HfTiO4 (C2/m), (001) surface, 21.7 Å film by DFT-PBE -> electron affinity (EA) 3.9 eV
ordered In0.5Ga0.5Se (R3m), free-standing 2D crystal, layer count 1 by PBE0@PBE (remark: doubtful) -> electron affinity (EA) 3.9 eV
PbBr2, free-standing 2D crystal by DFT (r2SCAN) -> electron affinity (EA) 4.1 eV
TeO2 (010) (P212121), 4.9 Å thick film by HSE06@PBE -> electron affinity (EA) 2.2 eV
ordered GaSe0.25S0.75 (Cm), free-standing 2D crystal, 2 monolayers by rev-vdW-DF2 (remark: doubtful) -> electron affinity (EA) 4.2 eV
InAgS2 (11-20) (R-3m), 3.8 Å thick film by DFT (LDA) -> electron affinity (EA) 4.0 eV
InS (P63/mmc), free-standing 2D crystal, 2 monolayers by DFT (LDA) -> electron affinity (EA) 5.0 eV
PtK2S2 (010) (Immm), 6.9 Å thick film by DFT-PBE -> electron affinity (EA) 2.5 eV
Ga2CS (11-20) (R3m), 7.0 Å thick film by HSE06@PBE -> electron affinity (EA) 4.0 eV
InSbTe3 (R3m), free-standing 2D crystal, 2 monolayers by PBE+D3(BJ) (remark: doubtful) -> electron affinity (EA) 4.3 eV
InTe (P63/mmc), free-standing 2D crystal, 2 monolayers by PBE+D3(BJ) -> electron affinity (EA) 4.1 eV
ZnMgPI (11-20) (P3m1), 8.5 Å thick film by hybrid DFT (HSE06) -> electron affinity (EA) 3.6 eV
alpha-V2O5, free-standing 2D crystal, layer count 1 by optB88-vdW -> electron affinity (EA) 6.9 eV [expt.: V2O5 (Pmmn): electron affinity = 6.46 eV]
10H-PbI2 (P3m1), sheet, 2 layers by rev-vdW-DF2 -> electron affinity (EA) 4.1 eV
ZnAs (Pbca), (010) surface, 3.7 Å film by DFT-PBE -> electron affinity (EA) 3.6 eV
ordered In0.75Ga0.25Se0.75S0.25, free-standing 2D crystal by DFT-PBEsol (remark: doubtful) -> electron affinity (EA) 4.4 eV